DFT results

NbVCrCo (I4/mmm) was studied in r2SCAN+rVV10 (remark: doubtful: the reference from which the result counts may be unsound), where its alloy formation enthalpy from the P4/mmm parent compounds V₂CrCo and Nb₂CrCo equals -13.68 meV per atom. Rh_Ru in double perovskite NaLa₂RuO₆ (1 out of 4) was studied in r2SCAN meta-GGA (remark: not the ground state; doubtful), where its ΔE_sub equals 1.81 eV.